Simulation summary

We ran HSE06 on a nearest-neighbor Cd_Ga–Fᵢ pair in wurtzite GaN (charge -1, spin 1/2, about C1 symmetry, nucleus: N with 3 Ga at 1.88 to 2.02 Å and 1 Cd at 2.52 Å, with the most spin) and found that its PAW-sphere p spin population of the atom is 0.495 electrons.
When an ordered monolayer of the phosphonic acid C12H11O3P (R-PO(OH)2 → RPO3H* + ½ H2, R = biphenyl-4-yl) on pristine Ta(110) (5.21 molecules per square nanometre, with 2 in the computational cell) is calculated with rev-vdW-DF2 (remark: not checked against measurements), the substrate work function before coating is 5.02 eV.
We ran ωB97M-V/SMD//B3LYP-D4 with no outer waters on aqueous [Ge(C6H5O3)(OH)4]⁻ (octahedral, singlet, ligand bound by 1 carbonyl O and 1 phenolic O; ligand, in any protonation state: maltolate) and found that its orbital energy of the HOMO is -8.396 eV, its orbital energy of the possibly diffuse LUMO is 0.539 eV, its implicit solvation energy is -353.5 kJ/mol and its dipole moment about the center of mass is 19.28 D.
When an O vacancy near the interface of HfSiO4 on Si(001) (0.9 Å into the amorphous HfSiO4 from interface 1, the upper (001) face of Si against HfSiO4, total charge 0, reaction: Si-Si + H2 → Si-H + H-Si) is calculated with HSE06 + transition-state theory with a kT/h prefactor (remark: one path at one site in one model; not checked against measurements), the base-10 logarithm of the zero-point-corrected forward rate in s⁻¹ at 125 °C is -4.8, the base-10 logarithm of the zero-point-corrected forward rate in s⁻¹ at 400 °C is 2.7, the decadic logarithm of the ZPVE-corrected rate constant of the reverse reaction in s⁻¹ at 125 °C is -12.0 and the decadic logarithm of the ZPVE-corrected rate constant of the reverse reaction in s⁻¹ at 400 °C is -1.6.
We ran HSE06 on a C vacancy near the interface of SiO₂ on the (11̄00) face of 4H-SiC (in 4H-SiC, d = 2.1 Å from interface 2, site CN = 4 (Si)) (remark: one site in one model; this method missed its lab check) and found that its Hubbard U of the defect level, U_eff, with q = -1 as the middle charge state is 0.27 eV.
We ran DD-PBE0 on H interstitial in amorphous Ga-Zn-O (Ga:Zn = 1:5) (E_F at the CBM, referenced to ½H₂) (remark: a learned potential made the glass; not checked against measurements) and found that its standard deviation among samples of the formation energy at the energetically most favorable site, charge +1 is 0.20 eV.
We ran RPBE//rev-vdW-DF2 on loss of the cyclic CCH₂CH₂CHCHCH₂CH₂CH ligand from adsorbed Ir(cyclo-CCH₂CH₂CHCHCH₂CH₂CH) to the Ir(100) surface, leaving Ir* (remark: this method puts whole depositions too far uphill) and found that its reaction energy for separately adsorbed reactants and products is 0.76 eV.
When an ordered monolayer of the thiol C6H5F9S (R-SH → RS* + ½ H2, R = 1H,1H,2H,2H-perfluorohexyl) on pristine Rh(111) (2.3 molecules per square nanometre, with 1 in the computational cell) is calculated with r2SCAN+rVV10 on rev-vdW-DF2 geometries (remark: this kind of calculation missed its lab check; such changes were mostly too negative), the work function change upon coating is -0.05 eV.
We ran r2SCAN ΔSCF on an O atom (bonded to 1 Si at 1.61 Å and 1 Hf at 2.00 Å with an angle of 141°; bonded to the added Si; 4.1 Å into the monoclinic HfO2(010) from the electrode's outer plane) at Si on Hf's site (3.1 Å into the monoclinic HfO2(010) from the electrode's outer plane) in a stack of monoclinic HfO₂(010) sandwiched between TiN(001) electrodes (remark: atoms' shifts narrowly missed their lab check; one small model of the interface; the stack has a lower, rebuilt form; includes a wider rearrangement of the stack; the shift's zero is unsure by a few tenths of an eV) and found that its O 1s core-level shift relative to the mean binding energy 3 to 5.5 Å from the metal in defect-free monoclinic HfO₂(010) is 0.79 eV.
When anatase TiO2 with 1 Gd for Ti and 1 interstitial H in 16 formula units (lowest arrangement found, stress-free, space group Pm) is calculated with r2SCAN+rVV10 (remark: not checked against measurements; 4f levels left out), the O contribution to the valence band maximum is 0.97 and the Ti character of the CBM is 0.96.
When H diffusion along the Σ7 (0001) twist grain boundary in hcp Ru is calculated with r2SCAN (remark: this method missed its lab check), the E_seg relative to the most stable bulk Ru site (negative = bound) is -0.21 eV.
We ran ωB97M-V/SMD//B3LYP-D4 on aqueous-phase Si–H scission by OH⁻ in the Si(SiH₃)₂(OH)-H cluster model of Si (associative attack at 1 molar etchant, with 3 more water molecules included explicitly) (remark: this method missed its lab check; rough, as its top isn't a saddle) and found that its gas-phase electronic contribution to ΔG‡ at 25 °C is 66.7 kJ/mol, its ΔΔG‡_solv (continuum model, 25 °C) is -12.9 kJ/mol, its contribution of the zero-point energy change to the free energy of activation at 25 °C is -11.0 kJ/mol, its thermal enthalpy correction to ΔG‡ (excluding ZPE) at 25 °C is -4.7 kJ/mol and its entropic contribution (−TΔS‡) to the Gibbs free energy of activation at 25 °C is 12.0 kJ/mol.
When a Ga atom (bonded to 5 O; 3.04 Å from the defect) at an O vacancy holding two H (charge +2; as one H on metal and a hydroxyl; the missing O was bonded to 1 Ga and 2 Zn; nearest metals Ga at 1.7 Å, Zn at 2.1 Å, Zn at 2.1 Å, Zn at 2.9 Å and Zn at 3.8 Å) in amorphous Ga-Zn-O with Ga:Zn = 1:1 is calculated with HSE06 on r2SCAN geometries (remark: such values missed their lab check; a learned potential made the glass), the ⁷¹Ga quadrupolar coupling constant C_Q is 7.6 MHz.
We ran r2SCAN-D4/SMD//B3LYP-D4 on the SiF₃-H + H₂O₂ + F⁻ reaction in water oxidizing the Si-H bond (extra explicit H2O: 3, etchant: 1 M and preassociated, oxidation: multistep) (remark: this method missed its lab check; no saddle was found, so a constrained structure stands in for it) and found that its free energy of the Si–O bond-forming transition state TS1 relative to the isolated reactants at 25 °C is 19.2 kJ/mol.
We ran r2SCAN with semicore states on an O atom (bonded to 4 In at 2.13 to 2.28 Å) (the lower in coupling of 2 such) in amorphous In-Ga-Zn oxide (In:Ga:Zn = 10:1:1) (defect-free, quenched sample 6) (remark: such values missed their lab check; a learned potential made the glass) and found that its ¹⁷O NMR quadrupolar coupling parameter C_Q is -1.80 MHz.
We ran r2SCAN on HfO₂/Ge(001) interface with a nearby oxygen vacancy (0.2 Å into the amorphous HfO2 from interface 2, the lower (001) face of Ge against HfO2, at a site bonded to 2 Ge + 1 Hf) (remark: one site in one model; one charge is only metastable; includes a wider rearrangement of the stack; the carrier is trapped on other atoms nearby; the same calculation in HSE06 missed its lab check) and found that its (+1/0) charge transition level above the Ge VBM is -0.79 eV.